DFT results

When a film of W(111) [Pm-3n] on rhombohedral Ba2NF(0001) is calculated with r2SCAN+rVV10 with HSE06 band edges (remark: this method failed a lab check: a barrier's change between two metals on one substrate), the electron barrier is 1.22 eV and the hole barrier is 0.622 eV.

When Fm-3m Pb(100) on P21 HfZrO4(001) [ferroelectric hafnia (100)] is calculated with r2SCAN+rVV10 with HSE06 band edges (remark: this method failed a lab check: a barrier's change between two metals on one substrate), the electron barrier is 1.64 eV and the hole barrier is 4.08 eV.

We ran r2SCAN+rVV10 with HSE06 band edges on Im-3m W(100) on I-42d SiO2(001) (remark: this method failed a lab check: a barrier's change between two metals on one substrate) and found that its electron barrier is 2.92 eV and its hole barrier is 4.91 eV. Experimentally, W on SiO2 (amorphous) has a Schottky barrier for electrons of 3.6 eV (film, 300 K, photoelectric threshold, metal into oxide, internal photoemission).

When Fm-3m Au(111) on R-3m RbNdSe2(0001) is calculated with r2SCAN+rVV10 with HSE06 band edges (remark: this method failed a lab check: a barrier's change between two metals on one substrate; 4f levels left out), the electron barrier is 2.45 eV and the hole barrier is 0.0622 eV.

We ran r2SCAN+rVV10 with HSE06 band edges on monolayer InSe on HfTe2 (remark: this method failed a lab check: a barrier's change between two contacts, against spectra) and found that its electron barrier is 0.817 eV and its hole barrier is 1.60 eV.

We ran r2SCAN+rVV10 with HSE06 band edges on a film of rhombohedral SrSn2As2(0001) on cubic HfO2(111) (remark: this method failed a lab check: a barrier's change between two metals on one substrate) and found that its electron barrier is 1.19 eV and its hole barrier is 4.24 eV.

When the Ta(111)/1L-ZrNCl junction is calculated with r2SCAN+rVV10 with HSE06 band edges (remark: this method failed a lab check: a barrier's change between two contacts, against spectra), the electron barrier is -0.137 eV and the hole barrier is 3.02 eV.

We ran r2SCAN+rVV10 with HSE06 band edges on a film of orthorhombic Mo2C(010) on TiO2(101) [I41/amd] (remark: this method failed a lab check: a barrier's change between two metals on one substrate) and found that its electron barrier is 0.216 eV and its hole barrier is 3.38 eV.